Computed values

formula & symmetry & theory & result \\
\hline
germanium dioxide & I$\bar{4}$2d, #122 & r²SCAN+rVV10 & magnetic moment 0.0 μB/atom \\
LiAl(CN$_2$)$_2$ & C2/m, #12 & HSE06 hybrid DFT & volume 10 Å³/atom \\
LiCo$_2$CrO$_4$ & Cmmm, #65 & r²SCAN+U & volume 9 Å³/atom \\
MoMnGaC & P6$_3$mc, #186 & r2SCAN meta-GGA & spin polarisation of the current, negative for the minority spin -58 %; lowest plasma frequency of any direction 2.27 eV; highest plasma frequency of any direction 3.26 eV; resistivity times mean free path 19.6 10⁻¹⁶ Ω m²; resistivity times mean free path, along the best axis 16.8 10⁻¹⁶ Ω m²; resistivity times mean free path, along the worst axis 29.2 10⁻¹⁶ Ω m² \\